Calculated properties

| compound | system | functional | remark | high-frequency relative permittivity ε_∞ perpendicular to c | ε_∞,∥ |
|---|---|---|---|---|---|
| wurtzite GaN with substitutional Mg (8.33% of cations) and substitutional O (8.33% of anions) | stress-free, one quasi-random Ga44Mg4N44O4 cell | DFT (LDA) | the same calculation in r2SCAN+rVV10 missed its lab check | 5.47 | 5.63 |
| AlN (wurtzite), Y content 33.3% of cation sites | (0001) film at +2% biaxial strain, one quasi-random Al32Y16N48 cell | DFT-PBEsol | the same calculation in r2SCAN+rVV10 missed its lab check | 5.69 | 5.83 |
| wurtzite AlN with Ca on 16.7% of the cation sites and Zr on 16.7% of the cation sites | (0001) film at -2% biaxial strain, one quasi-random Al32Ca8Zr8N48 cell | r²SCAN+rVV10 | this method missed its lab check | 5.11 | 5.26 |
| Ga0.75Sc0.25N (wurtzite), La content 2.08% of cation sites | stress-free, one quasi-random Ga35Sc12LaN48 cell | DFT-r2SCAN | the same calculation in r2SCAN+rVV10 missed its lab check | 5.77 | 5.90 |
| wurtzite GaN | (0001) film at +3% biaxial strain | r²SCAN+rVV10 | this method missed its lab check | 5.68 | 5.61 |
| wurtzite GaN with Li on 4.17% of the cation sites and Zr on 8.33% of the cation sites | stress-free, one quasi-random Ga42Zr4Li2N48 cell | r²SCAN+rVV10 | this method missed its lab check | 5.63 | 5.81 |
| wurtzite AlN with Mg on 8.33% of the cation sites and Ti on 8.33% of the cation sites | (0001) film at +1% biaxial strain, one quasi-random Al40Mg4Ti4N48 cell | DFT-PBEsol | the same calculation in r2SCAN+rVV10 missed its lab check | 5.02 | 5.41 |
| Ca/Sn co-substituted wurtzite GaN with cation-site fractions of 25% Ca and 25% Sn | stress-free, one quasi-random Ga24Ca12Sn12N48 cell | DFT-r2SCAN | the same calculation in r2SCAN+rVV10 missed its lab check; the gap is narrow, which makes responses unsure | 6.28 | 6.52 |
| Mg/Ti co-substituted wurtzite GaN with cation-site fractions of 8.33% Mg and 8.33% Ti | stress-free, one quasi-random Ga40Mg4Ti4N48 cell | DFT-r2SCAN | the same calculation in r2SCAN+rVV10 missed its lab check | 5.60 | 5.84 |
| wurtzite Al0.83Sc0.17N with Lu on 8.33% of the cation sites | stress-free, one quasi-random Al36Sc8Lu4N48 cell | DFT-PBEsol | the same calculation in r2SCAN+rVV10 missed its lab check | 5.23 | 5.50 |
| Al0.67Sc0.33N (wurtzite), Ga content 8.33% of cation sites | (0001) film at +2% biaxial strain, one quasi-random Al28Sc16Ga4N48 cell | DFT-PBEsol | the same calculation in r2SCAN+rVV10 missed its lab check | 5.56 | 5.94 |
| AlN (wurtzite), Y content 16.7% of cation sites | (0001) film at -2% biaxial strain, one quasi-random Al40Y8N48 cell | DFT-PBEsol | the same calculation in r2SCAN+rVV10 missed its lab check | 5.13 | 5.32 |
| wurtzite AlN with Li on 8.33% of the cation sites and Si on 16.7% of the cation sites | stress-free, one quasi-random Al36Si8Li4N48 cell | DFT-r2SCAN | the same calculation in r2SCAN+rVV10 missed its lab check | 4.21 | 4.38 |
| wurtzite GaN with La on 8.33% of the cation sites | (0001) film at -3% biaxial strain, one quasi-random Ga44La4N48 cell | r²SCAN+rVV10 | this method missed its lab check | 5.65 | 6.04 |
| AlN (wurtzite), Lu content 25% of cation sites | stress-free, one quasi-random Al36Lu12N48 cell | DFT (LDA) | the same calculation in r2SCAN+rVV10 missed its lab check | 5.21 | 5.41 |
| Zn/Ti co-substituted wurtzite AlN with cation-site fractions of 8.33% Zn and 8.33% Ti | (0001) film at +3% biaxial strain, one quasi-random Al40Zn4Ti4N48 cell | DFT (LDA) | the same calculation in r2SCAN+rVV10 missed its lab check | 5.14 | 5.59 |
| AlN (wurtzite), Lu content 4.17% of cation sites | stress-free, one quasi-random Al46Lu2N48 cell | DFT-r2SCAN | the same calculation in r2SCAN+rVV10 missed its lab check | 4.29 | 4.47 |
| wurtzite GaN with Lu on 33.3% of the cation sites | (0001) film at -1% biaxial strain, one quasi-random Ga32Lu16N48 cell | DFT-PBEsol | the same calculation in r2SCAN+rVV10 missed its lab check | 6.30 | 6.48 |
| wurtzite Ga0.75Sc0.25N with In on 8.33% of the cation sites | stress-free, one quasi-random Ga32Sc12In4N48 cell | DFT-HSE06 | the same calculation in r2SCAN+rVV10 missed its lab check | 5.39 | 5.54 |
| wurtzite Al0.83Sc0.17N with La on 12.5% of the cation sites | stress-free, one quasi-random Al34Sc8La6N48 cell | r²SCAN+rVV10 | this method missed its lab check | 5.31 | 5.47 |
| Zn/Ge co-substituted wurtzite GaN with cation-site fractions of 8.33% Zn and 8.33% Ge | stress-free, one quasi-random Ga40Zn4Ge4N48 cell | DFT (LDA) | the same calculation in r2SCAN+rVV10 missed its lab check | 5.81 | 6.03 |
| wurtzite GaN with Zn on 12.5% of the cation sites and Sn on 12.5% of the cation sites | stress-free, one quasi-random Ga36Zn6Sn6N48 cell | DFT (LDA) | the same calculation in r2SCAN+rVV10 missed its lab check | 6.51 | 6.81 |
| hexagonal wurtzite AlN having Mg on 18.8% of its cation sites and compensating vacancies on 6.25% of its N sites | stress-free, one quasi-random Al39Mg9N45 cell | DFT-HSE06 | the same calculation in r2SCAN+rVV10 missed its lab check | 4.22 | 4.45 |
| AlN (wurtzite), In content 8.33% of cation sites | (0001) film at 0% biaxial strain, one quasi-random Al44In4N48 cell | r²SCAN+rVV10 | this method missed its lab check | 4.38 | 4.58 |